First-principles data

Calculations on a Ga atom (bonded to 5 O at 1.87 to 2.14 Å) in amorphous ternary oxide containing gallium and zinc in a mole ratio of 2 to 1 (quenched, defect-free, sample ID 5) with r2SCAN with semicore states (remark: such values missed their lab check; a learned potential made the glass) yield a ⁷¹Ga quadrupolar coupling constant C_Q of 14.3 MHz.
With LAK on r2SCAN geometries, we obtain for a Ga atom (bonded to 6 O at 1.95 to 2.22 Å) in amorphous ternary oxide containing indium and gallium in a mole ratio of 1 to 2 (quenched, defect-free, sample ID 7) (remark: such values missed their lab check; a learned potential made the glass) a ⁷¹Ga quadrupolar coupling constant C_Q of 11.7 MHz.